Computed values

compound & case & method & remark & orders of magnitude by which uptake on Ru(0001) is faster than on SiO₂ at 150 °C & orders of magnitude by which uptake on Ru(0001) is faster than on SiO₂ at 250 °C & orders of magnitude by which uptake on Ru(0001) is faster than on SiO₂ at 350 °C \\
\hline
bare Ru(0001) vs. a-SiO₂ (4.1 OH/nm²) & initial uptake of HfCl4 after the inhibitor butanal (100 Pa; a full layer wherever it stays), P_prec = 10 Pa & transition-state theory on optB88-vdW//r²SCAN+rVV10 (no better than guessing on published processes) & r2SCAN+rVV10 missed its lab check on sticking probabilities; first steps on ideal surfaces, not a film's selectivity; one patch of a glass that a learned potential made; the slab has a lower form; this approach missed its lab check on selectivity; uptake on Ru(0001) is rough & -0.2 & -0.7 & -1.1 \\